DFT results

- BeN₄₀Si₃₀ (Pm, monoclinic), (001)-oriented surface: r²SCAN (remark: may be polar) surface energy 2.5 J m-2
- S₃SeSnSr₃ (R3m, rhombohedral), (112̄3)-oriented surface: r²SCAN surface energy 0.6 J m-2
- Al₆IrLi₃Ru₂ (P3̄m1, trigonal), (101̄2)-oriented surface: r²SCAN surface energy 1.4 J m-2
- AlFe₄Sb₂Ta₃ (P3m1, trigonal), (112̄0)-oriented surface, non-spin-polarized: r²SCAN surface energy 2.4 J m-2
- CaIn₁₆NaNi₁₆Pr₆ (C2/m, monoclinic), (001)-oriented surface, non-spin-polarized: PBEsol surface energy 0.7 J m-2
- GeHf₃Si₅ (F222, orthorhombic), (110)-oriented surface: r²SCAN surface energy 1.7 J m-2
- SrNd2Co2ThO8 (P4/mmm), (102) surface: r²SCAN surface energy 1.1 J m-2
- Al₂DyLaO₆ (R32, rhombohedral), (011̄8)-oriented surface: r²SCAN surface energy 1.6 J m-2